Simulation summary

crystal & symmetry & theory & 400–700 nm absorption cross section per volume of a sphere in water in the small-particle limit [μm²/μm³] & 700–1350 nm absorption cross section per volume of a sphere in water in the small-particle limit [μm²/μm³] \\
\hline
cubic intermetallic FeNiGaAl & F-43m & r²SCAN & 19 & 4.4 \\
orthorhombic intermetallic LaAuGa$_{2}$ & Cmcm & r²SCAN & 18 & 6.7 \\
rhombohedral barium tin phosphide (BaSn$_{2}$P$_{2}$) & R-3m & r²SCAN+rVV10 & 7.1 & 1.9 \\
orthorhombic intermetallic MgPd$_{5}$Au$_{2}$ & Pbam & r²SCAN & 19 & 4.6 \\
orthorhombic erbium nickel boride (ErNiB$_{4}$) & Pbam & r²SCAN & 15 & 8.6 \\
rhombohedral intermetallic Zr$_{4}$NbNi$_{5}$Sn$_{5}$ & R3m & r²SCAN & 7.5 & 0.86 \\
orthorhombic intermetallic Mg$_{2}$RhPt$_{5}$ & Pbam & r²SCAN & 15 & 3.2 \\
half-Heusler ZnNiSb & - & r²SCAN & 12 & 11 \\
LaAu4Sb & F-43m & r²SCAN & 12 & 3.4 \\
SrRhPd2B & P4/mmm & r²SCAN & 18 & 3.8 \\
tetragonal intermetallic Mg$_{2}$In$_{8}$Al & P4/mmm & r²SCAN & 4.5 & 1.2 \\
triclinic intermetallic CuZnGa$_{3}$ & P-1 & r²SCAN & 9.1 & 9.1 \\
orthorhombic intermetallic LaNi & Pnma & r²SCAN & 14 & 4.5 \\
orthorhombic intermetallic La$_{2}$Ni$_{4}$Zn$_{5}$ & Fmmm & r²SCAN & 17 & 5.6 \\
monoclinic intermetallic Zr$_{2}$Au$_{3}$Al$_{2}$ & C2/m & r²SCAN & 15 & 4.0 \\
tetragonal ordered BaZn$_{2}$In$_{1.5}$Al$_{0.5}$ & P-4m2 & r²SCAN & 16 & 6.9 \\
hexagonal intermetallic YbMg$_{2}$Cu$_{9}$ & P6$_{3}$/mmc & r²SCAN & 23 & 1.9 \\
monoclinic intermetallic Ag$_{4}$Zn$_{5}$Al$_{2}$ & P2/m & r²SCAN & 8.5 & 3.3 \\
Y8P4Se3S & R-3m & r²SCAN & 9.3 & 26 \\
tetragonal intermetallic Ta$_{4}$Nb$_{5}$Au & P4/mmm & r²SCAN & 15 & 3.8 \\
tetragonal intermetallic HfPdPt$_{2}$ & P4/mmm & r²SCAN & 6.3 & 1.1 \\
orthorhombic intermetallic Pd$_{2}$InSn$_{2}$ & Pmmn & r²SCAN & 16 & 4.2 \\
hexagonal intermetallic NbRhZn & P-62m & r²SCAN & 11 & 4.1 \\
tetragonal lanthanum indium oxide (La$_{4}$In$_{2}$O) & I4/mmm & r²SCAN & 24 & 6.9 \\